DFT results

crystal, symmetry, system, functional, remark, change in the rigid work of separation per Ir atom (from the pure crystal's) [eV], peak traction (in rigid separation) [GPa], relative change in the peak traction (from the pure crystal's) [%]
TiN, #225, "cleavage fracture on a (100) plane decorated with Ir_Ti substitutional defects, 2.79 Ir/nm² (1 per 4 in-plane primitive cells), charge-neutral cell, cleaved between planes 2.12 Å apart, Ti and N in the outermost layer of both faces", r²SCAN, not checked against measurements, -1.33, 29.0, -9.4